DFT results

When the reaction NH2* + tBuCOOH → O2CtBu* + NH3 (tBuCOOH = pivalic acid) on NH2/NH-terminated amorphous Si3N4 (4.3 NH2/nm², 4.3 NH/nm²) (1.16 nm² periodic slab model) is calculated with HSE06-D3(BJ)//r²SCAN+rVV10 (remark: not checked against measurements; its edge-sharing tetrahedra may be unusually reactive; one patch of a glass that a learned potential made; the slab has a lower form), the energy of the adsorbed products relative to the separated reactants is -1.08 eV, the reaction energy between isolated reactants and isolated products is -0.66 eV, the net reaction energy with reactants and products at infinite separation and the surface annealed is -0.81 eV and the byproduct desorption energy, E_des is 0.42 eV. When the formation of CH3* and OH* from CH3OH* on (10-11)-oriented hexagonal MoSi2 with a terminating Si layer is calculated with r²SCAN+rVV10//rev-vdW-DF2 (remark: not checked against measurements), the ΔE_rxn (species adsorbed separately) is -1.99 eV. When the reaction Al(C2H5)2(acac)* → Al(C2H5)(acac)* + C2H5* on Al/Sc-terminated Al3Sc(111) (acac: acetylacetonate) is calculated with optB88-vdW//rev-vdW-DF2 (remark: this method puts whole depositions too far uphill), the ΔE_rxn (species adsorbed separately) is -0.19 eV. When the reaction O-H* + Mo(NtBu)2(NMe2)2 → O-Mo(NtBu)(NHtBu)(NMe2)2* (Mo(NtBu)2(NMe2)2 = bis(tert-butylimido)bis(dimethylamido)molybdenum) on hydroxylated (-111) surface of monoclinic ZrO2, with 4.5 bridging OH groups per nm² (1.33 nm² periodic slab model) is calculated with HSE06-D3(BJ)//r²SCAN+rVV10 (remark: not checked against measurements; the product is barely a minimum), the energy of the adsorbed products relative to the separated reactants is -2.04 eV. We ran ωB97M-V//r²SCAN+rVV10 on the reaction O-H* + RuCpEt(CO)2 → O-RuEt(CO)2* + CpH (RuCpEt(CO)2 = dicarbonyl(cyclopentadienyl)(ethyl)ruthenium) on amorphous Al2O3 film surface with an areal OH density of 7.2/nm² (1.11 nm² periodic slab model) (remark: not checked against measurements; one patch of a glass that a learned potential made; the slab has a lower form) and found that its energy of the adsorbed products relative to the separated reactants is -0.34 eV, its reaction energy between isolated reactants and isolated products is -0.08 eV and its byproduct desorption energy, E_des is 0.25 eV. When the reaction MoOF4 → MoF4* + O* at a full inhibitor layer of aniline (bound by aniline → C6H6N* + ½ H2; 2.6 per nm²) on bare Mo(110) (1.54 nm² cell) is calculated with rev-vdW-DF2//r²SCAN+rVV10 (remark: not checked against measurements), the energy of the adsorbed products relative to the separated reactants is -0.91 eV. We ran r²SCAN+rVV10 on the reaction O-H* + HfCp2Me2 → O-Hf(C5H5)2Me* + CH4 (HfCp2Me2 = bis(cyclopentadienyl)dimethylhafnium) at a full inhibitor layer of butanethiol (bound by BuSH + OH* → C4H9S* + H2O; 3.3 per nm²) on amorphous HfO2 with 6.7 OH per nm² (1.19 nm² cell) (remark: not checked against measurements; a surface atom is drawn up, over an unknown barrier; one patch of a glass that a learned potential made; the separated products may be too high) and found that its reaction energy between isolated reactants and isolated products is -0.59 eV. When the reaction SiMe2(NMe2)2 → SiMe2(NMe2)* + NMe2* (SiMe2(NMe2)2 = bis(dimethylamino)dimethylsilane) on bare cobalt(0001) (0.84 nm² periodic slab model) is calculated with r²SCAN+rVV10 (remark: not checked against measurements), the ΔE_rxn (separated reactants → adsorbed products, surface annealed) is -1.49 eV. We ran rev-vdW-DF2//r²SCAN+rVV10 on the reaction AlMe2(OiPr) → AlC4H10O* + CH3* (AlMe2(OiPr) = isopropoxodimethylaluminium) at a full inhibitor layer of bis(dimethylamino)dimethylsilane (bound by SiMe2(NMe2)2 → SiC4H12N* + C2H6N*; 1.3 per nm²) on bare tungsten(110) (1.48 nm² periodic slab model) (remark: not checked against measurements) and found that its energy of the adsorbed products relative to the separated reactants is -0.80 eV. When the reaction Ge (second layer) + Si (top layer) → Ge (top layer) + Si (second layer) (direct exchange between the top two layers; the two bonded atoms swap places directly, with no adatom or vacancy to help) on clean Si(001)-2×1, strained by +3.0% in its plane (2.51 nm² cell) is calculated with RPBE//r²SCAN+rVV10 (remark: not checked against measurements; a bare dimer is flat rather than buckled in some state; on this stretched face a flat dimer may be lower; other bonds change too), the energy change of the reaction is -0.33 eV. We ran optB88-vdW//rev-vdW-DF2 on the reaction Ru(dmbd)* → Ru* + dmbd* on Ru(10-15) (dmbd: 2,3-dimethylbutadiene) (remark: this method puts whole depositions too far uphill) and found that its ΔE_rxn (species adsorbed separately) is -0.23 eV. When the reaction Ru(EtCp)(dmpd) → Ru(EtCp)* + dmpd* (Ru(EtCp)(dmpd) = (2,4-dimethylpentadienyl)(ethylcyclopentadienyl)ruthenium) on bare Cu(111) (0.88 nm² cell) is calculated with optB88-vdW//r²SCAN+rVV10 (remark: not checked against measurements), the ΔE_rxn (separated reactants → adsorbed products, surface annealed) is -0.08 eV. We ran optB88-vdW//rev-vdW-DF2 on the bond scission of adsorbed SiI2CH3 that gives CH3* and SiI2* on Si-terminated C54-type TiSi2(111) (remark: not checked against measurements) and found that its ΔE_rxn (species adsorbed separately) is 0.37 eV. When *BH2Cl → *BH2 + *Cl over Rh(211) is calculated with optB88-vdW//rev-vdW-DF2 (remark: not checked against measurements), the ΔE_rxn (species adsorbed separately) is -0.69 eV. When the reaction Al(N(CH3)2)2* + RuCl2(CO)3* → Al(N(CH3)2)2Cl* + RuCl(CO)3* on Al-terminated RuAl(100) is calculated with rev-vdW-DF2 (remark: this method puts whole depositions too far uphill), the ΔE_rxn (species adsorbed separately) is -1.32 eV. We ran rev-vdW-DF2 on the reaction SiH3Br* → SiH3* + Br* on Si-terminated tetragonal WSi2(112) (remark: not checked against measurements) and found that its ΔE_rxn (species adsorbed separately) is -1.30 eV. We ran RPBE//rev-vdW-DF2 on H loss from CNH2* to give CNH* and H* on the N-terminated (10-11) facet of epsilon-TaN (remark: not checked against measurements) and found that its ΔE_rxn (species adsorbed separately) is -0.52 eV. When the fragmentation of surface-bound Mo(H2O)(NH) into surface-bound Mo(NH) and H2O on the (001) face of beta-Mo2N terminated by molybdenum and nitrogen is calculated with RPBE//rev-vdW-DF2 (remark: this method puts whole depositions too far uphill; the program warned about an electronic state), the ΔE_rxn (species adsorbed separately) is 0.29 eV. We ran RPBE//r²SCAN+rVV10 on the reaction CH3* + H* → CH4(g) (recombinative desorption) at two bonded surface atoms (Ge-CH3 and Ge-H) on otherwise H-terminated Ge(110) (1.36 nm² simulation cell) (remark: not checked against measurements; the surface rearranged as it relaxed) and found that its ΔE to the non-interacting products (reaction energy) is 0.21 eV, its energy change of reaction up to the adsorbed products is 0.34 eV and its E_des (product) is -0.13 eV. When the loss of the N(CH3)2 ligand from Nb(N(CH3)2)* to give Nb* + N(CH3)2* on the Si termination of NbSi2(10-12) is calculated with optB88-vdW//rev-vdW-DF2 (remark: this method puts whole depositions too far uphill; the surface itself rearranges), the ΔE_rxn (species adsorbed separately) is 0.20 eV. We ran optB88-vdW//rev-vdW-DF2 on the reaction Ru(chd)(CO)2* → Ru(CO)2* + chd* on Ru/Si-terminated CsCl-type RuSi(110) (chd: 1,3-cyclohexadiene) (remark: this method puts whole depositions too far uphill) and found that its ΔE_rxn (species adsorbed separately) is 0.21 eV. We ran r²SCAN+rVV10//rev-vdW-DF2 on loss of one H atom from adsorbed CH3OH to the surface, forming CH2OH* and H*, on Al-terminated Al3Ta(110) (remark: not checked against measurements) and found that its ΔE_rxn (species adsorbed separately) is 0.44 eV. We ran RPBE//r²SCAN+rVV10 on the reaction SiMe2(tBu)(NMe2) → C8H20NSi* + H* (by C-H scission, with the H going to the surface's N; SiMe2(tBu)(NMe2) = (tert-butyl)(dimethylamino)dimethylsilane) on pristine TiN(100) (1.16 nm² periodic slab model) (remark: not checked against measurements) and found that its energy of the adsorbed products relative to the separated reactants is 1.93 eV. We ran optB88-vdW//rev-vdW-DF2 on the loss of one CH3CH(CH2)CH3 ligand from Al(CH3CH(CH2)CH3)2(acac)* to form Al(CH3CH(CH2)CH3)(acac)* and CH3CH(CH2)CH3* on the Al/Ir termination of IrAl(110) (acac: acetylacetonate) (remark: this method puts whole depositions too far uphill) and found that its ΔE_rxn (species adsorbed separately) is -0.92 eV. When the reaction OMe* + H* → MeOH (ligand's removal by adsorbed hydrogen; following MeOH → OMe* + H*) on adsorbate-free Ir(111) (1.02 nm² simulation cell) is calculated with RPBE//r²SCAN+rVV10 (remark: not checked against measurements), the ΔE to the non-interacting products (reaction energy) is -0.49 eV, the energy change of reaction up to the adsorbed products is -0.47 eV and the E_des (product) is -0.02 eV. When the dissociation step *SiHN(CH3)2 → *N(CH3)2 + *SiH on the (111) facet of NiSi terminated by both Ni and Si is calculated with r²SCAN+rVV10//rev-vdW-DF2 (remark: not checked against measurements), the ΔE_rxn (species adsorbed separately) is -0.43 eV. We ran r²SCAN+rVV10 on the reaction NH2* + H* → NH3(g) (recombinative desorption) at two neighbouring top atoms (Al-NH2 and Al-H) on otherwise H-covered AlN(0001) (H on three top atoms in four, 1.00 nm² cell) (remark: not checked against measurements; the surface rearranged as it relaxed) and found that its E(separated products) − E(initial state) is 4.22 eV. When the reaction Ti(CH3CH(CH2)CH3)Br3* → Ti(CH3C(CH2)CH3)Br3* + H* on Al-terminated γ-TiAl(110) is calculated with optB88-vdW//rev-vdW-DF2 (remark: this method puts whole depositions too far uphill), the ΔE_rxn (species adsorbed separately) is 0.17 eV.